DFT results

amorphous InGaZnO4 with a low mass density of 4.75 g cm⁻³, 24 In atoms, defect-free, melt-quenched sample 8 by r2SCAN (remark: such values missed their lab check, which had only other elements; a learned potential made the glass) -> mean size of the quadrupole coupling C_Q of ¹¹⁵In (over all) 188 MHz, mean size of the quadrupole coupling C_Q of ¹¹⁵In (over the 5 bonded to 4 O) 197 MHz, mean size of the quadrupole coupling C_Q of ¹¹⁵In (over the 14 bonded to 5 O) 192 MHz, mean size of the quadrupole coupling C_Q of ¹¹⁵In (over the 5 bonded to 6 O) 166 MHz